crystal	symmetry	case	method	remark	result	experimental value
MoRu4Co	R3	-	DFT-LDA	doubtful: it includes the strain energy of another functional's geometry	enthalpy of formation 0.0 eV atom⁻¹	-
Ni$_{2}$CuGa$_{3}$ intermetallic	P-3m1	using the Ni$_{2}$CuAl$_{3}$ cell parameters	PET-OMat-S (machine-learned potential)	without LO-TO splitting	ω$_{max}$(Γ) 229 cm⁻¹	-
L12 FePd3	Pm-3m	+1.5% biaxial strain in the (110) plane	DFT-LDA	-	density of states N(E) averaged over approximately E$_{F}$ ± 0.2 eV 1.157 states/eV per atom; average electron speed at the Fermi level 2.614 10⁵ m/s; DOS spin polarization near E$_{F}$ -54.94 %; largest atomic spin magnetic moment 3.132 μB; E(ε) − E(0) 6.688 meV per atom; average in-plane stress (tensile positive) 5.334 GPa	unstrained FePd3 (Pm-3m): ordered moment = 2.86 μB (for Fe, ordered alloy, neutron diffraction)
barium tantalum oxide (Ba$_{2}$TaO$_{4}$)	I4/mmm	-	OFR2	-	calculated band gap 0.0 eV	-